C2 Si1 Ti1 (R3m, no. 160) by DFT-PBE (remark: doubtful: it includes the strain energy of another functional's geometry) => energy of formation -0.10 eV/atom
Ca2 O6 Ti1 Zr1 (P4/mmm, no. 123) by AM05 (remark: doubtful: it includes the strain energy of another functional's geometry) => energy of formation -3.20 eV/atom
Mn1 V1 Zr1 (Imma, no. 74) by DFT-PBE => energy of formation -0.19 eV/atom
TiWN (Cmmm) by DFT-PBEsol (remark: doubtful: it includes the strain energy of another functional's geometry) => energy of formation -0.86 eV/atom
Ba1 Hf2 O6 Sr1 (P4/mmm, no. 123) by DFT-r2SCAN (remark: doubtful: it includes the strain energy of another functional's geometry) => energy of formation -3.72 eV/atom
Co4 Ni1 Si10 (C2/m, no. 12) by DFT-r2SCAN => energy of formation -0.43 eV/atom
Mo2 S8 V1 W1 (Imm2, no. 44) by r2SCAN+D3(BJ) => energy of formation -1.03 eV/atom
ZrLiPb2 (P4/nmm) by PET-MAD-S 1.6 (machine-learned potential) => energy of formation -0.24 eV/atom